Simulation summary

WMoTa2S8 (P3m1), (0001) biaxial strain, ε = -0.5% by PBE+D3(BJ) (remark: doubtful) → DOS within ~0.4 eV of EF 0.315 states/eV per atom
gamma-Ni, spin polarisation off by GGA-PBEsol (remark: doubtful) → DOS within ~0.4 eV of EF 2.115 states/eV per atom
Nb3ZrO8 (Cmmm), (010) biaxial strain, ε = +3.6% by r2SCAN meta-GGA (remark: doubtful: the average over energy may be far from the value at the Fermi level itself, and can even change the other way) → DOS within ~0.4 eV of EF 0.815 states/eV per atom
SnMo3Te8 (Pm) by r2SCAN meta-GGA → DOS within ~0.4 eV of EF 0.468 states/eV per atom